With r²SCAN+rVV10, we obtain for C14H20BN (space group #11) an effective mass of holes in the b direction of 0.87 m_0 and a m_h* (21° from a) of 22 m_0.